Calculated properties

Compound, System, Functional, Remark, ³⁵Cl quadrupole coupling constant [MHz]
monoclinic ZrO₂, "Cl–F defect pair (Cl_O–Fᵢ), charge -1, spin 1/2, on the O site with 3 Zr at a mean 2.09 Å, about C1 symmetry, nucleus: Cl with 4 Zr at 2.48 to 2.85 Å, 5 O at 2.54 to 2.82 Å and 1 F at 2.55 Å, part of the defect, 2.48 Å from the atom with the most spin", r2SCAN on HSE06 geometries, "the sign means little, as η is near 1", -11.4